## Li4Cd6Se5S3 (P-4m2)
r2SCAN meta-GGA results
K_0: 48 GPa

## LaAuGe (F-43m)
DFT (PBE) results
enthalpy of formation: -0.73 eV per atom

## CsCdAlTe3 (C2221)
HSE06 hybrid DFT results
calculated band gap: 2.74 eV

## NaSrBiF6 (P3)
HSE06 hybrid DFT results
mean atomic volume: 14.1 Å³ per atom

## Tl3AsS3 (R3c)
HSE06 hybrid DFT results
calculated band gap: 1.85 eV

## Co2VO4 (R3m)
r2SCAN meta-GGA results
J_s: 0.65 T
Fermi-level spin polarization magnitude: 100 %
lowest energy among non-FM spin configurations, referenced to FM: -48 meV per magnetic atom
experiment: Co2VO4 (spinel, Fd-3m): saturation moment per atom = 0.03 μB

## PtTe2 (P-3m1)
r2SCAN+rVV10 results
calculated difference between the minimum direct gap and the fundamental band gap of the freestanding monolayer: 0.55 eV
isolated-layer ionization energy IE (work function if metallic): 4.91 eV
vacuum level difference across the freestanding monolayer: 0.00 eV
calculated ΔE_g (free-standing 1L − bulk): 0.78 eV
net magnetic moment per unit area of a freestanding monolayer: 0 μB per nm²

## PbAcN (C2/m)
r2SCAN+rVV10 results
crystallographic density D_x: 9.88 g/cm^3
decomposition energy ΔE_d (compound minus competing phases): 100 meV per atom
E_coh: 4.71 eV per atom
D(E_F): 0.22 per eV per atom

## Sc2Zr3Si4 (P21/c)
DFT (PBE) results
crystallographic density D_x: 4.62 g/cm^3
decomposition energy ΔE_d (compound minus competing phases): 34 meV per atom
E_coh: 5.85 eV per atom
D(E_F): 0.68 per eV per atom

## BaNi3In5 (P6/mmm)
r2SCAN meta-GGA results
crystallographic density D_x: 7.09 g/cm^3
decomposition energy ΔE_d (compound minus competing phases): 24 meV per atom
E_coh: 3.45 eV per atom
D(E_F): 0.45 per eV per atom

## Rb2LiIrF6 (Fm-3m), gap: HSE06, wavelength: 589, thickness: 500
r2SCAN with independent particles and HSE06's gap, where absorption reaches 1 per μm results
photon energy at which the absorption coefficient reaches 1 μm⁻¹: 4.77 eV

## Gd3Rh2IrSn3 (P-62m)
r2SCAN meta-GGA results
total magnetic moment per atom: 2.45 μB/atom

## LiMgRhCl6 (R3)
r2SCAN meta-GGA results
crystallographic density D_x: 2.89 g/cm^3
decomposition energy ΔE_d (compound minus competing phases): -7 meV per atom
E_coh: 3.42 eV per atom

## RaSrI4 (P4/mmm)
r2SCAN+rVV10 results
mean atomic volume: 46.0 Å³ per atom

## Cs2SeBr6 (Fm-3m)
HSE06, on r2SCAN+rVV10's cells results
dE_g/dP (HSE06): -164.1 meV per GPa

## Ca2GeSiN4 (Pbca)
r2SCAN meta-GGA results
mean atomic volume: 12.7 Å³ per atom

## D019 Mg0.75Cd0.25
r2SCAN meta-GGA results
mean atomic volume: 21.4 Å³ per atom

## Li9Cr2N7 (C2)
r2SCAN meta-GGA results
mean atomic volume: 9.6 Å³ per atom

## K2NiF4 (I4/mmm)
r2SCAN+U fit to orders results
magnon bandwidth from energy mapping: 49 meV
Curie-Weiss temperature from energy mapping: -199 K
spin-wave velocity v_sw from exchange constants fitted to different magnetic orders: 21.3 km/s
mean-field Néel temperature T_N from energy mapping: 192 K

## Sc2AlSi2 (I4/mmm)
DFT (PBE) results
enthalpy of formation: -0.29 eV per atom

## Ti2Be3P (P63/mmc), no spin
r2SCAN meta-GGA results
enthalpy of formation: -0.51 eV per atom

## YPtCd2 (Pnma)
r2SCAN meta-GGA results
crystallographic density D_x: 9.65 g/cm^3
decomposition energy ΔE_d (compound minus competing phases): 54 meV per atom
E_coh: 3.66 eV per atom
D(E_F): 0.39 per eV per atom

## Ta2OsB2 (P4/mnc), no spin
DFT (PBE) results
mean atomic volume: 12.0 Å³ per atom

## Fe2CoNi (Pm-3m)
r2SCAN meta-GGA results
maximum on-site magnetic moment: 3.10 μB
J_s: 2.20 T
Fermi-level spin polarization magnitude: 75 %
lowest energy among non-FM spin configurations, referenced to FM: 173 meV per magnetic atom

## Sr2Cu3O4Br2 (I4/mmm)
r2SCAN meta-GGA results
calculated band gap: 0.11 eV

## Ca2Hf3Ta2O13 (P1)
HSE06 hybrid DFT results
calculated band gap: 5.09 eV

## YIr2Si2 (I4/mmm)
r2SCAN meta-GGA results
K_0: 188 GPa

## Mg3Mn4Fe9As8 (P4mm)
r2SCAN meta-GGA results
total magnetic moment per atom: 0.31 μB/atom

## NaNi4P2 (P42/mnm)
r2SCAN+rVV10 results
enthalpy of formation: -0.49 eV per atom

## HgIBr (Pca21)
r2SCAN+D4 results
enthalpy of formation: -0.45 eV per atom

## TiNi2Si2 (I4/mmm)
r2SCAN meta-GGA results
modulus of rigidity: 71 GPa
Young's modulus E: 188 GPa

## ZnV2O6 (C2/m)
DFT (PBE) results
enthalpy of formation: -2.13 eV per atom